First-principles data

At the HSE06 hybrid DFT level, a complex of F in an interstitial position and P on the N site in wurtzite GaN (total spin moment of 1 μB in the +2 charge state and 0 μB in the +1 charge state, with a metastable structure in the +1 charge state) (remark: it has rearranged away from the named sites; one charge is never the lowest (negative U); such values missed their lab check) shows a lattice relaxation energy in charge state +2, starting from the relaxed structure of charge state +1 of 0.78 eV, a Huang–Rhys factor for lattice relaxation after the charge-state change +1 → +2, evaluated in charge state +2 of 27, an effective phonon frequency ħΩ for charge state +2 in the +2/+1 configuration coordinate diagram of 25 meV, a lattice relaxation energy in charge state +1, starting from the relaxed structure of charge state +2 of 0.65 eV, a Huang–Rhys factor for lattice relaxation after the charge-state change +2 → +1, evaluated in charge state +1 of 22 and an effective phonon frequency ħΩ for charge state +1 in the +2/+1 configuration coordinate diagram of 25 meV. At the HISS level, Ru on Si's site in 4H-SiC in P63mc (on the hexagonal site of Si, net spin 0 μB at charge 0 and 1 μB at charge -1) (remark: such values missed their lab check) shows a lattice relaxation energy in charge state 0, starting from the relaxed structure of charge state -1 of 0.34 eV, a Huang–Rhys factor for lattice relaxation after the charge-state change -1 → 0, evaluated in charge state 0 of 4.1, an effective phonon frequency ħΩ for charge state 0 in the 0/-1 configuration coordinate diagram of 75 meV, a lattice relaxation energy in charge state -1, starting from the relaxed structure of charge state 0 of 0.33 eV, a Huang–Rhys factor for lattice relaxation after the charge-state change 0 → -1, evaluated in charge state -1 of 4.0 and an effective phonon frequency ħΩ for charge state -1 in the 0/-1 configuration coordinate diagram of 74 meV. At the HSE06 hybrid DFT level, P on Al's site in wurtzite AlN in P63mc (net spin 1 μB at charge +1 and 0 μB at charge 0, in a metastable form at charge 0) (remark: one charge is never the lowest (negative U); such values missed their lab check) shows a lattice relaxation energy in charge state +1, starting from the relaxed structure of charge state 0 of 2.09 eV and a lattice relaxation energy in charge state 0, starting from the relaxed structure of charge state +1 of 2.19 eV. According to DD-r2SCAN, a substitutional Au dopant in cubic diamond (C) (overall spin moment 1 μB when the defect charge is +2, 2 μB when it is +1) (remark: the spin is unsure; such values missed their lab check) has a lattice relaxation energy in charge state +2, starting from the relaxed structure of charge state +1 of 0.21 eV, a Huang–Rhys factor for lattice relaxation after the charge-state change +1 → +2, evaluated in charge state +2 of 6.9, an effective phonon frequency ħΩ for charge state +2 in the +2/+1 configuration coordinate diagram of 30 meV, a lattice relaxation energy in charge state +1, starting from the relaxed structure of charge state +2 of 0.19 eV, a Huang–Rhys factor for lattice relaxation after the charge-state change +2 → +1, evaluated in charge state +1 of 6.4 and an effective phonon frequency ħΩ for charge state +1 in the +2/+1 configuration coordinate diagram of 30 meV. At the DD-r2SCAN level, a complex of an O monovacancy and Ti on the Hf site in monoclinic HfO2 in P21/c (O site with Hf coordination number 3 and average bond distance 2.08 Å, supercell moment 0 μB for charge +2, 1 μB for charge +1) (remark: such values missed their lab check) shows a lattice relaxation energy in charge state +2, starting from the relaxed structure of charge state +1 of 1.08 eV, a Huang–Rhys factor for lattice relaxation after the charge-state change +1 → +2, evaluated in charge state +2 of 20, an effective phonon frequency ħΩ for charge state +2 in the +2/+1 configuration coordinate diagram of 48 meV, a lattice relaxation energy in charge state +1, starting from the relaxed structure of charge state +2 of 1.09 eV, a Huang–Rhys factor for lattice relaxation after the charge-state change +2 → +1, evaluated in charge state +1 of 21 and an effective phonon frequency ħΩ for charge state +1 in the +2/+1 configuration coordinate diagram of 46 meV. At the DD-r2SCAN level, Si on the Al site in sapphire (Al2O3) (overall spin moment 1 μB when the defect charge is -2, 0 μB when it is -3) (remark: such values missed their lab check) shows a lattice relaxation energy in charge state -2, starting from the relaxed structure of charge state -3 of 2.73 eV and a lattice relaxation energy in charge state -3, starting from the relaxed structure of charge state -2 of 1.96 eV.